Compound; Symmetry; Case; Method; Result; experiment
hexagonal Hf4C2AsS; P-6m2, hexagonal; -; DFT (LDA); DOS within ~0.2 eV of E_F 0.347 states/eV per atom; -
cubic hafnium orthosilicate; F-43m, cubic; uniaxial strain ∥ [110]: -1.2%; DFT-PBEsol; calculated energy band gap 4.9 eV; unstrained HfSiO4 (amorphous): band gap = 6.0 eV
rhombohedral Rh4CuAl3; R-3m, rhombohedral; -; PET-MAD-S 1.6 (machine-learned potential); lowest ω_opt(Γ) (< 0 if imaginary) 127.5 cm^-1; -
tetragonal Sr2CaBN3; P4/mmm, tetragonal; -; BEEF-vdW; ΔH_f -1.0 eV/atom; -